First-principles data

LDA gives orthorhombic CaCoGe (Pnma) (at 6 GPa) (remark: doubtful: it includes the strain energy of another functional's geometry) an enthalpy with the P4/nmm phase taken as zero of 24.24 meV per atom.